InLiO (No. 123); RPBE; density of states within about 0.2 eV of the Fermi level: 0.168 states/eV per atom; mean Fermi velocity: 7.271 10⁵ m/s